With DD-PBE0, we obtain for one H sitting in an O vacancy of amorphous In-Al oxide having In:Al = 2:1 (site mean) (remark: a learned potential made the glass; not checked against measurements) a reaction energy per H of filling the vacancy from H2 gas (negative if favourable) (charge 0 when empty and +1 when filled, Fermi level at the conduction band minimum) of 0.08 eV and a reaction energy per H of filling the vacancy from H2 gas (negative if favourable) (charge +2 when empty and +1 when filled, Fermi level at the conduction band minimum) of -0.61 eV.
With DD-PBE0, we obtain for one H sitting in an O vacancy of amorphous In-Nb oxide having In:Nb = 5:1 (site mean) (remark: a learned potential made the glass; not checked against measurements) a reaction energy per H of filling the vacancy from H2 gas (negative if favourable) (charge 0 when empty and +1 when filled, Fermi level at the conduction band minimum) of 0.10 eV and a reaction energy per H of filling the vacancy from H2 gas (negative if favourable) (charge +2 when empty and +1 when filled, Fermi level at the conduction band minimum) of -0.34 eV.